Computed values

* monoclinic HfO2 [P21/c], Mg on Hf's site next to interstitial Li: DFT-r2SCAN association energy for (Mg_Hf-Li_i)⁻ from Mg_Hf²⁻ + Li_i⁺ (energy released on pairing) 1.22 eV